Relaxed structures from a DFT study of Bi on Zr's site in ZrO2 (P21/c)

They can include metastable forms, forms that only their symmetry keeps from distorting, and reference structures, such as a clean host or a free molecule. Many lattices were held, and may come from another functional. Learned potentials proposed many of the starting structures, and made any amorphous part.

A supercell with the defect (1 Bi, 96 O and 47 Zr atoms, net moment 1 μB), relaxed in HSE06:
144
Lattice="-4.2917 -10.4497 -5.2508 4.2917 -10.4497 5.2508 -11.1685 5.2249 5.2802" pbc="T T T"
Zr -3.395 -10.228 -3.731
O -4.957 -9.102 -2.744
O -4.501 -11.793 -2.496
O -4.5 -6.565 -2.494
O -2.625 -14.784 -1.832
O -7.772 -9.556 -1.823
O -2.634 -9.547 -1.833
O -2.63 -4.345 -1.812
Zr -6.06 -10.669 -1.517
Zr -6.067 -5.445 -1.51
Zr -3.815 -13.286 -1.097
Zr -8.968 -8.059 -1.093
Zr -3.826 -8.054 -1.088
O -2.106 -17.391 -0.787
O -7.252 -12.167 -0.785
O -2.107 -12.171 -0.787
O -12.416 -6.944 -0.774
O -7.258 -6.941 -0.775
O -2.112 -6.943 -0.785
O -0.23 -19.632 -0.126
O -5.381 -14.408 -0.118
O -0.279 -14.445 -0.071
O -10.528 -9.183 -0.134
O -5.385 -9.178 -0.111
O -0.235 -9.155 -0.13
O -10.528 -3.959 -0.104
O -5.382 -3.957 -0.108
O -0.237 -3.958 -0.121
O -4.925 -11.716 0.133
O -10.08 -6.497 0.127
O -4.93 -6.495 0.135
O -3.067 -13.948 0.808
O -8.21 -8.734 0.808
O -3.052 -8.735 0.798
O -13.358 -3.514 0.819
O -8.196 -3.508 0.807
O -3.055 -3.501 0.805
Zr -1.342 -18.064 1.101
Zr -6.483 -12.842 1.112
Zr -1.357 -12.838 1.121
Zr -11.659 -7.621 1.106
Zr -6.502 -7.615 1.118
Zr -1.34 -7.617 1.101
Zr -11.65 -2.391 1.124
Zr -6.488 -2.388 1.11
Zr -1.341 -2.391 1.106
Zr -4.247 -15.456 1.535
Zr -9.402 -10.244 1.518
Zr -4.25 -10.223 1.537
Zr 0.909 -10.213 1.539
Zr -9.403 -5 1.536
Zr -4.239 -5.005 1.531
Zr 0.901 -5.008 1.529
Zr -4.243 0.223 1.533
Zr 0.893 -15.473 1.551
O -2.534 -16.568 1.843
O -7.676 -11.357 1.842
O -2.544 -11.341 1.849
O -2.533 -6.117 1.837
O -7.685 -0.898 1.847
O -2.532 -0.892 1.838
O -12.873 -6.131 1.86
O -7.697 -6.126 1.86
O -11.014 -9.166 2.442
O -5.809 -14.334 2.517
O -0.665 -14.329 2.525
O -5.813 -9.105 2.521
O -0.658 -9.104 2.508
O -10.966 -3.87 2.524
O -5.805 -3.877 2.514
O -0.661 -3.882 2.507
O -5.807 1.342 2.505
O -10.564 -6.51 2.709
O -5.353 -17.019 2.758
O -10.517 -11.812 2.765
O -5.347 -11.798 2.765
O -0.212 -11.792 2.767
O -5.353 -6.562 2.762
O -0.209 -6.569 2.753
O -10.51 -1.338 2.774
O -5.355 -1.343 2.761
O -8.629 -14.78 3.44
O -3.483 -14.783 3.432
O -8.627 -9.635 3.412
O -3.484 -9.55 3.432
O 1.673 -9.549 3.427
O -8.635 -4.334 3.437
O -3.483 -4.333 3.429
O -8.63 0.894 3.436
Zr -6.917 -15.9 3.743
Zr -12.077 -10.681 3.744
Zr -6.902 -10.689 3.746
Zr -1.773 -10.669 3.738
Zr -6.893 -5.411 3.731
Zr -1.771 -5.448 3.734
Zr -6.923 -0.225 3.738
Zr -12.11 -5.429 3.753
Zr -12.08 -0.228 3.761
Zr -9.827 -13.287 4.176
Zr -4.672 -13.289 4.168
Zr 0.474 -13.283 4.159
Zr -4.679 -8.056 4.17
Zr 0.473 -8.055 4.158
Bi -9.788 -8.029 4.201
Zr -9.832 -2.835 4.171
Zr -4.666 -2.828 4.162
Zr -9.832 2.38 4.183
O -8.107 -12.183 4.48
O -2.963 -12.166 4.472
O 2.187 -12.169 4.46
O -7.996 -6.929 4.517
O -2.961 -6.945 4.468
O -8.12 -1.717 4.481
O -1.087 -9.18 5.134
O -6.234 -3.947 5.144
O -6.236 -9.187 5.158
O -10.935 -11.732 5.404
O -5.782 -11.726 5.396
O -0.636 -11.717 5.387
O -5.747 -6.487 5.413
O -0.634 -6.495 5.382
O -10.994 -6.432 5.438
O -10.946 -1.267 5.402
O -5.79 -1.277 5.386
O -10.948 3.954 5.402
O -9.034 -8.744 6.139
O -3.91 -8.734 6.061
O 1.239 -8.729 6.05
O -9.064 -3.515 6.063
O -3.903 -3.507 6.054
O -9.077 1.708 6.061
Zr -7.301 -7.606 6.421
Zr -2.2 -7.617 6.363
Zr -7.357 -2.396 6.374
Zr -5.102 -10.234 6.798
Zr -5.091 -4.993 6.798
O -8.555 -11.356 7.122
O -8.548 -6.123 7.116
O -3.387 -6.119 7.103
O -8.57 -0.919 7.115
O -6.664 -9.111 7.792
O -6.671 -3.892 7.775
O -6.213 -6.57 8.034
Zr -7.787 -5.447 9.008
